First-principles data

individual Ti adatom at the Ir(111) B-step with triangular microfacets
functional: RPBE
remark: the same calculation in r2SCAN+rVV10 missed its lab check on metal adatoms
adsorption energy of the adatom attached to the step from the lower terrace, free-atom reference (negative = bound): -6.709 eV

isolated Ta adatom at the A-type step (square microfacet) of Ti(0001)
functional: r²SCAN+rVV10
remark: this method missed its lab check on metal adatoms; the adatom is metastable, as it's lower once it enters or rearranges the surface
adsorption energy of the adatom attached to the step from the lower terrace, free-atom reference (negative = bound): -6.956 eV

single Mg adatom at a close-packed step of V(110)
functional: RPBE
remark: the same calculation in r2SCAN+rVV10 missed its lab check on metal adatoms; the program warned about an electronic state
adsorption energy of the adatom attached to the step from the lower terrace, free-atom reference (negative = bound): -1.944 eV

individual Au adatom at the Zn(0001) B-step with triangular microfacets
functional: DFT (PBEsol)
remark: the same calculation in r2SCAN+rVV10 missed its lab check on metal adatoms; the adatom is metastable, as it's lower once it enters or rearranges the surface
adsorption energy of the adatom attached to the step from the lower terrace, free-atom reference (negative = bound): -3.716 eV

single Pt adatom at a close-packed step of Nb(110)
functional: DFT (PBEsol)
remark: the same calculation in r2SCAN+rVV10 missed its lab check on metal adatoms
adsorption energy of the adatom attached to the step from the lower terrace, free-atom reference (negative = bound): -7.790 eV

isolated Ru adatom at the A-type step (square microfacet) of Au(111)
functional: r²SCAN+rVV10
remark: this method missed its lab check on metal adatoms; the adatom is metastable, as it's lower once it enters or rearranges the surface
adsorption energy of the adatom attached to the step from the lower terrace, free-atom reference (negative = bound): -4.269 eV

single Hf adatom at an A-type step on Hf(0001)
functional: RPBE
remark: the same calculation in r2SCAN+rVV10 missed its lab check on metal adatoms; the slab's magnetism may be an artefact
adsorption energy of the adatom attached to the step from the lower terrace, free-atom reference (negative = bound): -5.381 eV

a single Ni adatom at a close-packed step of Ni(100)
functional: RPBE
remark: the same calculation in r2SCAN+rVV10 missed its lab check on metal adatoms
adsorption energy of the adatom attached to the step from the lower terrace, free-atom reference (negative = bound): -3.874 eV